Simulation summary

We ran r2SCAN+D4 on Ca_Mg in wurtzite MgSe (1 in 18) and found that its computed largest energy gap near the Fermi level is 3.373 eV and its computed gap between the highest occupied and lowest unoccupied levels is 3.373 eV. Measurements on undoped MgSe (zinc blende, F-43m) find a band gap of 4.05 eV (300 K).
When Cl_Se (site 4 of 5) in Zr2Pt3Se10 in P-3m1, no. 164 (1 in 30) is calculated with PET-OMat-S (machine-learned potential) (remark: doubtful: it includes the strain energy of another functional's geometry), the energy of substitution is -0.79 eV.
When AgPdPb8 in C222, no. 21 is calculated with LAK, the electronic density of states near the Fermi level (within about 0.4 eV) is 0.449 states/eV per atom.
When VMoRu in P4/nmm, no. 129 is calculated with GGA-PBEsol, the electronic density of states near the Fermi level (within about 0.2 eV) is 0.732 states/eV per atom.
We ran HSE on Bi substituting for Cd in CdZn4O5 in I-4m2 (1 in 5) and found that its computed largest energy gap near the Fermi level is 2.016 eV and its computed gap between the highest occupied and lowest unoccupied levels is 0.000 eV.
When the (100) face of WRhPtNi in I-4m2, no. 119 (5.7 Å film) is calculated with GGA-PBEsol, the electronic density of states near the Fermi level (within about 0.2 eV) is 1.195 states/eV per atom.
When neutral V_Ge in HfNiGe in F-43m, no. 216 (24-atom cell, from the pure elements) is calculated with HSE (remark: doubtful: it includes the strain energy of another functional's geometry), the formation enthalpy is 4.87 eV.
We ran r²SCAN on Cd substituting for Ga (site 2 of 4) in Ga4Se3S in P-6m2 (12.5% Cd) (remark: doubtful) and found that its total spin moment ms of the cell is 0.219 μ_B and its max. atomic spin moment ms is 0.058 μ_B.
We ran vdW-DF2 on the (100) face of CaRuNiGa2 in I-4m2, no. 119 (8.3 Å film) and found that its workfunction is 3.75 eV.
We ran HSE on Pb_Sn (3-fold site) in SnSTe in R3m, no. 160 (1 in 8) and found that its electronic density of states near the Fermi level (within about 0.4 eV) is 0.217 states/eV per atom.
We ran r²SCAN on Fe3PdPt3Ni2 in Cm and found that its magnetic moment is 1.39 μB per atom.
When MgCu2In2S5 in Cm, no. 8 is calculated with HLE16, the electron effective mass is 0.30 m_e.
We ran PET-OMat-S (machine-learned potential) on the (010) face of ZrTi4Ir in C2/m, no. 12 (4.5 Å film) and found that its surface energy γ is 1.62 J/m2.
When Mn2GaGe in I4mm, no. 107 is calculated with GGA-PBEsol, the bulk modulus is 168 GPa.
When Ti4NiCu in P4/mmm, no. 123 is calculated with GGA-PBEsol, the second-order elastic constant C33 is 174.8 GPa, the second-order elastic constant C44 is 90.51 GPa, the Poisson's ratio (Voigt–Reuss–Hill average) is 0.311, the vL (polycrystal) is 6.184 km s⁻¹, the vt (polycrystal) is 3.241 km s⁻¹ and the Debye temperature from elastic wave velocities is 442.8 K.
When Rh_Co in HfCo4Ag in F-43m, no. 216 (1 in 16) is calculated with HSE (remark: doubtful: the cell isn't fully relaxed), the energy of substitution is -0.91 eV.